Calculations on Y2PtAg (Amm2) with SOGGA yield a cell volume per atom of 22 A^3/atom.

With PET-MAD-S 1.6+D3(BJ) (machine-learned potential), we obtain for Rb2AgAuSe2 (P-6m2) a bulk elastic modulus of 36 GPa.

With r²SCAN, we obtain for ScAl4Sb5 (No. 82) a harmonic mean of the directional hole effective masses of 0.465 m₀.

Calculations on delta-Al3Ni2 (No. 164) with MEAM (force field) yield a cell volume per atom of 14 A^3/atom.

With TM, we obtain for Hf3ZrO8 (No. 115) (-2.25% biaxial strain in the (100) plane) a computed bandgap energy of 4.3 eV.

With PBEsol, we obtain for HfTa2Ru3 (P4/mmm) a DOS within ~0.2 eV of EF of 1.079 states/eV per atom, a directionally averaged bare plasma frequency of 4.870 eV, an unscreened plasma energy in the basal plane of 5.317 eV, an ωp ∥ c of 3.822 eV, a ⟨ρλ⟩ (orientational average) of 8.684 10⁻¹⁶ Ω m² and an in-plane ρ0 × λ (⊥ c) of 7.153 10⁻¹⁶ Ω m².

Calculations on Rb3YCl6 (R-3) with HSE06 (remark: doubtful) yield a harmonic mean of the directional hole effective masses of 4.745 m₀.

Calculations on AuLi2Zn (No. 216) with PET-OMat-S (machine-learned potential) yield a lowest zone-center optical phonon frequency (negative if imaginary) of 120.6 cm⁻¹.

Calculations on Sr3Ti2GeO9 (No. 164) with HSE06 yield an E_f of -3.0 eV/atom.

Calculations on ZrCo2P2 (No. 164) (+3% uniaxial strain along [11-20], other dimensions held) with PBEsol (remark: without LO-TO splitting) yield a highest phonon wavenumber at q = 0 (without LO–TO splitting) of 399 cm⁻¹.

With r²SCAN, we obtain for CuPt-ordered InAlP2 (No. 160) (-3% biaxial strain in the (0001) plane) a lowest zone-center optical phonon frequency (negative if imaginary) of 78.93 cm⁻¹, a κl,avg (300 K) of 44.04 W/m-K, a lattice thermal conductivity perpendicular to the c axis at 300 K of 48.10 W/m-K, a c-axis lattice thermal conductivity at 300 K of 35.92 W/m-K and an average lattice thermal conductivity of the isotopically pure crystal at 300 K of 44.23 W/m-K.

Calculations on Hf2Zr3NbN6 (No. 187) with PET-OMAD-S (machine-learned potential) (remark: without LO-TO splitting) yield a highest phonon wavenumber at q = 0 (without LO–TO splitting) of 635 cm⁻¹.

Calculations on beta-tellurium(VI) oxide (+1.6% biaxial strain in the (10-10) plane) with rMS-RPBEl yield an elastic strain energy of 4.415 meV per atom and an average in-plane stress (tensile positive) of 3.983 GPa.

With r²SCAN, we obtain for Ba2AuIn3 (No. 8) (at 4 GPa) a DOS within ~0.2 eV of EF of 0.695 states/eV per atom.

Calculations on MgHg4STe4 (No. 119) (at 1.5 GPa) with r²SCAN yield a lattice constant a of 4.524 Å, a c-axis length of 31.31 Å, a ρ_calc of 7.096 g cm⁻³, an average nearest-neighbour interatomic distance of 2.727 Å, a shortest Hg nearest-neighbour distance of 2.605 Å and a maximum distance from Hg to its first-shell neighbors of 2.813 Å.

Calculations on Mn2Fe2PdPt (No. 10) (on the lattice of Mn2Fe2PdNi) with r²SCAN (remark: without LO-TO splitting) yield a highest phonon wavenumber at q = 0 (without LO–TO splitting) of 321 cm⁻¹.